{"compound": "bare silicon (100) with p(2×2) dimer buckling", "system": "one impact of a neutral 50 eV Xe atom, normal impact on a slab at 0 K, aimed 0.1 Å away from the topmost Si, with a top Si atom 0.10 Å off the incident axis and another Si, 1.4 Å deep, 1.82 Å off it", "method": "r²SCAN molecular dynamics", "remark": "the slab is thin for this impact; one trajectory, not a mean", "max. Xe depth relative to the highest host atom (positive below, negative above) [Å]": 5.56}
{"compound": "beta-Si3N4", "space_group": "P63/m", "system": "V on Si's site, charge +1", "method": "HSE06", "vanadium–nitrogen distance for the 3 closest nitrogen neighbors [Å]": 1.79, "V–N bond-stretching force constant (3 nearest N neighbours) [eV/Å²]": 20.6, "V–N distance (4th nearest N atom) [Å]": 1.80, "V–N stretching force constant for the 4th nearest N atom [eV/Å²]": 19.0}
{"compound": "diffusion of the O self-interstitial along the (10-14) twin boundary in corundum Al2O3", "system": "Q = 0", "method": "r2SCAN", "remark": "this method missed its lab check", "segregation energy relative to the same defect in bulk Al2O3 (negative = favourable) [eV]": -2.12}
{"compound": "the gas-phase dissociative ionization e⁻ + WCl5(OSiMe3) → WCl4(OSiMe3)⁺ + Cl + 2 e⁻", "method": "PBE0-D3(BJ)//ωB97X-D3(BJ)", "remark": "not checked against measurements", "Eth (thermochemical, 0 K) [eV]": 10.00}
{"compound": "the reaction H2* → 2 H* on Al-terminated Al3Ta(110) precovered with 3.6 N(CH3)2 per nm²", "system": "1.4 nm² cell", "method": "r²SCAN+rVV10//rev-vdW-DF2", "remark": "the same calculation in rev-vdW-DF2 missed its lab check on clean surfaces' barriers; the saddle is mainly another motion than the bond's breaking", "activation energy from the adsorbed reactant [eV]": 0.89, "reverse reaction barrier with respect to separately adsorbed products [eV]": 1.61, "energy of the activated complex relative to the reactant in the gas phase [eV]": 0.82}
{"compound": "bare Pt(111)", "system": "O atom (in Cl3MoO; bonded to Mo) of the adsorbed product of the step MoOCl4 → MoOCl3* + Cl*, coverage 0.94 per nm²", "method": "PBEsol ΔSCF on r²SCAN+rVV10 geometries", "remark": "not checked against measurements; the program warned about the relaxation's electronic state; the product may have lower forms", "O 1s binding energy shift relative to O bonded to Mo in gas-phase MoOCl4 (work function of the adsorbate-free surface added) [eV]": -2.95}
{"compound": "gaseous Cr(CO)5(N2)", "system": "name: pentacarbonyl(dinitrogen)chromium", "method": "ωB97X-D3(BJ)", "zero point energy (ZPE) [eV]": 1.400}
{"compound": "the gas-phase dissociation BCl2(NiPr2) → BCl(NiPr2) + Cl", "method": "r²SCAN-D4//ωB97X-D3(BJ)", "remark": "not checked against measurements", "BDE(0 K) [eV]": 4.88}